First-principles data

1. Ag2CuAl (P2/m), neutral Al vacancy, 32-atom cell, from the pure elements: r²SCAN formation energy 1.2 eV
2. AlLaO6Y2 (#31), point defect Lu_La, sublattice concentration 1/4: AM05 (remark: doubtful: it includes the strain energy of another functional's geometry) substitution energy -0.5 eV
3. ordered Sc0.5In0.5N(010) surface (#26), 18.3 Å thick film: PET-OMAD-S (machine-learned potential) surface energy 1.4 J/m²
4. Al3C4GaLu4 (#8): r²SCAN formation energy -0.6 eV per atom
5. GePrTi(100) surface (#129), 8.0 Å thick film: GGA-PBEsol work function 2.8 eV
6. ordered Hf0.875Zr0.125N (#2): r²SCAN density of states within about 0.4 eV of the Fermi level 0.304 states/eV per atom
7. AgLuSn (#157): r²SCAN density of states within about 0.4 eV of the Fermi level 0.156 states/eV per atom
8. Al9Hf2Sc (#123), point defect Ga_Al (site 4 of 4), sublattice concentration 1/36: HSE substitution energy 0.0 eV
9. fluorite O2Pa, point defect Gd_Pa, sublattice concentration 1/8: PET-OMat-S (machine-learned potential) substitution energy -0.8 eV
10. Mn3Nb2Ti (#123): GGA-PBEsol transverse speed of sound in a polycrystal 3.284 km/s, elastic Debye temperature 460.3 K
11. LiS (#69): BLYP hole mass (harmonic mean over directions) 0.814 m_e
12. CdO8Sn2Zn3 (#166), neutral point defect V_Zn, relative to the pure elements, supercell of 28 atoms: r²SCAN+D3(BJ) formation energy 6.5 eV